Simulation summary

MoOCl4(ads) on a-HfO2, OH site density 6.7 /nm², coverage 0.84 per nm², intact by r²SCAN+rVV10 (remark: one small patch, and a learned potential made the glass; at best metastable, as a reacted form is lower in r2SCAN+rVV10; a bond of the surface opens) -> net Bader charge on the adsorbate -0.48 e, vacuum level shift on adsorption 0.65 eV
diamond cubic Si (Fd-3m), B on Si's site next to a vacancy of Si, charge 0, spin 1/2, about Cs symmetry, nucleus: B with 3 Si at 2.03 to 2.04 Å, part of the defect, 4.37 Å from the atom with the most spin by PBEsol on HSE06 geometries -> isotropic ¹¹B hyperfine coupling a 1.99 MHz, axial ¹¹B hyperfine coupling b (A∥ = a + 2b) 1.18 MHz, quadrupole coupling eQVzz/h of ¹¹B 3.51 MHz, net spin on the atom (in its Voronoi cell) 0.017 electrons
N on O's site in amorphous In-Ga-Zn oxide (In:Ga:Zn = 5:1:6), at an O site originally bonded to Ga at 1.84 Å, In at 2.06 Å, In at 2.16 Å by DFT-r2SCAN (remark: a learned potential made the glass; not checked against measurements, and a related check on crystals missed; one site in one model) -> transition level above valence band (+1/-1) 0.44 eV
cubic diamond (C), Cd_C defect, charge -2, no free-carrier scattering by PBEsol (partly with r²SCAN force constants) + T-matrix and Boltzmann transport (remark: the same calculation in r2SCAN missed its lab check on dopants that give free carriers; from a small supercell, whose images affect the defect strongly) -> lattice thermal conductivity at 300 K (1e17 defects/cm³) 2280 W/(m K), lattice thermal conductivity at 300 K (1e18 defects/cm³) 2110 W/(m K), lattice thermal conductivity at 300 K (1e19 defects/cm³) 1440 W/(m K), lattice thermal conductivity at 300 K (1e20 defects/cm³) 463 W/(m K)
elementary step CCHCHC(CH)CHC* + * → CCHCHC(C)CHC* + H* on Rh(111) by rev-vdW-DF2 (remark: this method missed its lab check) -> activation barrier from the adsorbed reactant 0.42 eV
BCl3 on bare beta-Ga2O3(010), coverage 0.73 per nm², intact by r²SCAN+rVV10 (remark: the surface is metastable, as it has a lower form; at best metastable, as a reacted form is lower in r2SCAN+rVV10) -> shortest bond from adsorbate Cl to surface Ga 2.37 Å, shortest bond from adsorbate B to surface O 1.40 Å, largest change in B-Cl bond length on adsorption 0.253 Å
low-density non-crystalline InGaZnO4 (mass density 4.75 g/cm³), O atom (bonded to 1 In and 2 Zn; 2.81 Å from the defect) at an O vacancy holding one H (charge -1; as H on metal; the missing O was bonded to 2 Ga and 1 Zn; nearest metals Zn at 1.7 Å, Ga at 1.7 Å, Ga at 2.9 Å, Ga at 3.5 Å and In at 3.8 Å) by DFT-r2SCAN (remark: not checked against measurements; a learned potential made the glass; metals trap two of the electrons, and in HSE06 such forms are almost never as stable as charge +1; without the cell's charged background, about 0.2 eV higher per unit of positive charge; with the core hole its sign may differ) -> initial-state O 1s binding-energy shift (relative to its element's mean in the defect-free film) -0.34 eV, initial-state O 1s binding-energy shift (relative to the same atom without the defect) -0.07 eV
a-SiO2 slab with 4.1 surface OH per nm², reaction O-[C2H6ClSi]* + Ru(EtCp)2 → O-Ru(EtCp)* + [C2H6ClSi]EtCp (Ru(EtCp)2 = bis(ethylcyclopentadienyl)ruthenium) at a full inhibitor layer of dichlorodimethylsilane (bound by SiMe2Cl2 + H* → SiC2H6Cl* + HCl; 2.8 per nm²), 1.45 nm² cell, gas at 10 Pa by transition-state theory on optB88-vdW//r²SCAN+rVV10 (remark: not checked against measurements; from a constrained structure, not a true saddle; one patch of a glass that a learned potential made; the final products' energy is unknown; the slab has a lower form; with estimated vibrations) -> log10 of the net rate per site in s⁻¹, ignoring competing reactions (150 °C) -51.3, log10 of the net rate per site in s⁻¹, ignoring competing reactions (250 °C) -42.1, log10 of the net rate per site in s⁻¹, ignoring competing reactions (350 °C) -35.9
ZrO2 (amorphous), one N2 molecule, at one cell's bottleneck, in a ring of 5 Zr and 5 O atoms, centred 1.2 Å from the nearest atom of the undisturbed glass, closest contact N to O 2.25 Å by r²SCAN+rVV10 (remark: not checked against measurements; a learned potential made the glass; bonds of the glass change; for the intact gas, which may also react with the glass; a lower path may be missing) -> barrier to permeation (highest point of the easiest path through the glass, relative to the free gas) 4.68 eV, barrier to diffusion (highest point of the easiest path through the glass, relative to the lowest site) 3.61 eV, zero-point correction to the barrier to permeation 0.07 eV
GeO2/Ge(001) interface with a nearby oxygen vacancy, 0.6 Å into the amorphous GeO2 from interface 1, total charge +1, reaction: among the atoms of Ge-H-Ge, a step that breaks Ge-H and forms Ge-Ge and O-H by HSE06 + transition-state theory with a kT/h prefactor (remark: one path at one site in one model; a more direct path may be much lower; an end point may not be fully relaxed; may include a change elsewhere in the stack; more than one step, with one saddle converged; the path dips below its end; the products have a lower arrangement; not checked against measurements) -> log10 of the zero-point-corrected reverse rate per second (at 125 °C) 1.1, log10 of the zero-point-corrected reverse rate per second (at 400 °C) 6.2
B1 BeO, stress-free, space group Fm-3m, pseudocubic axes a ≤ b ≤ c by PBEsol on r²SCAN+rVV10 geometries (remark: not checked against measurements; the rock-salt cell is probably only metastable; the structure is a saddle, not a minimum) -> mean Born effective charge of Be along a 2.22 e, mean Born effective charge of Be along b 2.22 e, mean Born effective charge of Be along c 2.22 e, mean Born effective charge of O along a -2.22 e, mean Born effective charge of O along b -2.22 e, mean Born effective charge of O along c -2.22 e
gaseous Si(CH2SiMe3)Cl2, name: dichloro(trimethylsilylmethyl)silicon by ωB97M-V//ωB97X-D3(BJ) (remark: not checked against measurements) -> adiabatic electron affinity 2.33 eV
elementary step CH4* + * → CH3* + H* on Pt(111) by r²SCAN+rVV10//rev-vdW-DF2 (remark: not checked against measurements) -> reaction energy (each species adsorbed separately) -0.29 eV
SiHCl_ad → SiH_ad + Cl_ad on RhSi(011) (MnP-type, Si-terminated, axes b < a < c) by r²SCAN+rVV10//rev-vdW-DF2 (remark: not checked against measurements) -> reaction energy (each species adsorbed separately) -0.05 eV
amorphous WO3 with 4.1 OH/nm² (model of the native oxide on W), reaction O-H* + MoCl5 → O-MoCl4* + HCl, 1.46 nm² cell by HSE06-D3(BJ)//r²SCAN+rVV10 (remark: not checked against measurements; one patch of a glass that a learned potential made) -> reaction energy (from the separated reactants to the adsorbed products) -0.28 eV, reaction energy (from the separated reactants to the separated products) 0.13 eV, reaction energy (from the separated reactants to the separated products, with the surface annealed) -0.16 eV, desorption energy of the gaseous product 0.41 eV
fluorinated wz-ZnO(10-10) (11.9 F/nm²) with adsorbed XeF2, coverage 0.75 per nm², reacted: split into XeF (on O) and F (on Zn), 1 Xe-F bond opened by r²SCAN+rVV10 (remark: not checked against measurements; the surface is metastable, as it has a lower form; other products may be lower) -> reactive adsorption energy from the gas (negative if exothermic) -1.33 eV
OsO2 (Pa-3, No. 205), r2SCAN structure by HSE06 + Boltzmann transport with a constant mean free path (remark: not checked against measurements) -> transverse orbital magnetoresistance Δρ/ρ (averaged over three axes, with field times mean free path at 100 T nm) 1.1 %, transverse orbital magnetoresistance Δρ/ρ (averaged over three axes, with field times mean free path at 1000 T nm) 44 %, longitudinal orbital magnetoresistance Δρ/ρ (averaged over three axes, with field times mean free path at 100 T nm) 0.76 %, longitudinal orbital magnetoresistance Δρ/ρ (averaged over three axes, with field times mean free path at 1000 T nm) 21 %
NiAl (Pm-3m, No. 221), Ge diffusion by exchange with a vacancy, on Ni's site, paired with a vacancy of Ni, rich limits set by the pure elements or spontaneous vacancies, ignoring other compounds by PBEsol on r²SCAN geometries (remark: the same calculation in r2SCAN missed its lab check; an upper bound; diffusion in real samples may be far faster) -> activation energy of diffusion with equilibrium vacancies (Ni-rich) 3.62 eV, activation energy of diffusion with equilibrium vacancies (Al-rich) 2.50 eV
aqueous [CeCl(H2O)7]³⁺, square antiprismatic, singlet by ωB97M-V/SMD//B3LYP-D4 with 12 explicit outer waters -> total intrinsic atomic orbital charge on the outer waters 0.94 e
polar orthorhombic Hf0.5Zr0.5O2 (space group 29) with cation-site Be at 3.12% and compensating O vacancies on 1.56% of the O sublattice, stress-free, one quasi-random Zr16Hf15BeO63 cell by DFT-PBEsol (remark: not checked against measurements) -> Hill bulk modulus 201 GPa, Hill shear modulus 99 GPa
gas-phase dissociative ionization e⁻ + Ga(vinyl)2 → Ga(vinyl) + C2H3⁺ + 2 e⁻ by r²SCAN-D4//ωB97X-D3(BJ) (remark: not checked against measurements) -> thermochemical threshold energy at 0 K 10.51 eV
gas-phase dissociative ionization e⁻ + ReO3(OMe) → ReO3 + OCH3⁺ (rearranged) + 2 e⁻ by r²SCAN-D4//ωB97X-D3(BJ) (remark: not checked against measurements) -> thermochemical threshold energy at 0 K 11.67 eV
copper–lutetium neutral-atom pair in isolation, lowest electronic state found, classical scattering by the repulsive part of the potential, by centre-of-mass energy by scalar-relativistic r²SCAN (remark: not checked against measurements) -> momentum-transfer cross section (at 100 eV) 4.06 Å², momentum-transfer cross section (at 300 eV) 2.65 Å², momentum-transfer cross section (at 1000 eV) 1.55 Å², momentum-transfer cross section (at 3000 eV) 0.874 Å²
Ti5Si3 (P6_3/mcm, No. 193), Ru diffusion by exchange with a vacancy, on Ti's site, paired with a vacancy of Ti, rich limits set by the pure elements or spontaneous vacancies, ignoring other compounds by PBEsol on r²SCAN geometries (remark: the same calculation in r2SCAN missed its lab check; diffusion in real samples may be far faster) -> activation energy of diffusion with equilibrium vacancies (Ti-rich) 5.87 eV, activation energy of diffusion with equilibrium vacancies (Si-rich) 4.53 eV